| Compound | Symmetry | Theory | Result |
|---|---|---|---|
| Pt7InBi2P2 | I4/mmm | r2SCAN meta-GGA | plasma frequency 4.38 eV; rms Fermi velocity 7.47 ×10⁵ m/s; resistivity times mean free path 20.4 ×10⁻¹⁶ Ω m²; lowest plasma frequency 2.31 eV; highest plasma frequency 5.11 eV; resistivity times mean free path along best axis 15.3 ×10⁻¹⁶ Ω m² |
| Lu₅As₂O₁₀Cl | C2/m | r2SCAN shifted to the HSE06 gap | onset of direct absorption at 1 per μm 4.23 eV; calculated onset above band gap 0.14 eV; onset of direct absorption at 10 per μm 4.34 eV; direct absorption at 589 nm 0.00 per μm; efficiency of an ideal solar cell 0.5 μm thick by direct absorption 0.0 % |
| TaOAt2 | C2/m | r2SCAN+rVV10 | density 8.99 g/cm³; formation energy with spin-orbit coupling -1.188 eV/atom |
| AgNiF₃ | R-3 | r2SCAN+U | field gradient Vzz (Ag) -2.93 ×10²¹ V/m²; field gradient's asymmetry (Ag) 0.00; field gradient Vzz (Ni) 0.48 ×10²¹ V/m²; field gradient's asymmetry (Ni) 0.00; quadrupole coupling size (Ni) 1.89 MHz; highest NQR line (Ni) 0.943 MHz |
| Mg₃In₃Ga₂ | C2/m | r2SCAN meta-GGA | plasma frequency 7.33 eV; rms Fermi velocity 11.2 ×10⁵ m/s; resistivity times mean free path 10.8 ×10⁻¹⁶ Ω m²; lowest plasma frequency 6.73 eV; highest plasma frequency 7.79 eV; resistivity times mean free path along best axis 9.56 ×10⁻¹⁶ Ω m² |
| KCuMgS2 | P2/c | HSE06 hybrid DFT | calculated band gap 3.65 eV |
| Bi₂CmO₄At | P4/mmm | r2SCAN meta-GGA | volume 19.6 Å³ per atom |
| GaGeF5 | Immm | r2SCAN shifted to the HSE06 gap | refractive index at 589 nm (along a) 1.64; refractive index at 589 nm (along b) 1.61; refractive index at 589 nm (along c) 1.64 |
| Y3Pt4In7 | C2/m | r2SCAN meta-GGA | volume 21.8 Å³ per atom |
| Sr₃Ca₅Mn₄Fe₄O₂₄ | Cm | r2SCAN+U | volume 10.8 Å³ per atom |
| Ag3MnCl7 | Cm | r2SCAN+U+rVV10 | mean Bader basin volume (Ag) 19.4 Å³; mean Bader basin volume (Mn) 9.6 Å³; mean Bader basin volume (Cl) 27.5 Å³ |
| CuNpBr6 | C2 | r2SCAN+rVV10 shifted to the HSE06 gap | refractive index at long wavelengths 2.11; electronic permittivity 4.46; refractive index at 589 nm 2.30; birefringence at long wavelengths 0.213; birefringence at 589 nm 0.226; onset of direct absorption at 1 per μm 1.67 eV |